Computed values

diamond cubic Si [Fd-3m], B_Si–Fe_i, charge +1, spin 2, about Cs symmetry, nucleus: Si with 4 Si at 2.36 to 2.42 Å and 1 Fe at 2.74 Å, 2.74 Å from the atom with the most spin by r2SCAN on HSE06 geometries → Voronoi atomic spin population ρ 0.025 electrons